{"compound": "Pt4Pd5Zn", "space_group": "Pmmm", "method": "HSE06", "density of states within about 0.2 eV of the Fermi level [states/eV per atom]": 0.947}
{"compound": "Fe2GaMn", "space_group": "Immm, no. 71", "method": "LDA", "density of states within about 0.2 eV of the Fermi level [states/eV per atom]": 1.404, "mean Fermi velocity [10⁵ m/s]": 1.650, "spin polarisation near the Fermi level [%]": 17.14, "largest spin moment on one atom [μB]": 1.631}
{"compound": "H5La2(110) surface", "space_group": "I4_1/amd, no. 141", "system": "3.9 Å thick film", "method": "HISS", "density of states within about 0.2 eV of the Fermi level [states/eV per atom]": 0.141}
{"compound": "Al4Ga2La", "space_group": "Cmmm, no. 65", "method": "PBEsol", "density of states within about 0.2 eV of the Fermi level [states/eV per atom]": 0.562}
{"compound": "CuV3(010) surface", "space_group": "Cmmm, no. 65", "system": "9.7 Å thick film", "method": "r2SCAN+D3(BJ)", "density of states within about 0.2 eV of the Fermi level [states/eV per atom]": 0.977}
{"compound": "AlCuPtTi(110) surface", "space_group": "F-43m, no. 216", "system": "4.3 Å thick film", "method": "r2SCAN", "density of states within about 0.2 eV of the Fermi level [states/eV per atom]": 0.736}
{"compound": "Pd3Ag", "space_group": "P63/mmc", "system": "(0001) surface, 6.9 Å film", "method": "HSE06", "density of states within about 0.2 eV of the Fermi level [states/eV per atom]": 0.364}
{"compound": "ZrNbSb", "space_group": "Pnma", "system": "(100) surface, 14.7 Å film", "method": "optB88-vdW", "density of states within about 0.2 eV of the Fermi level [states/eV per atom]": 0.708}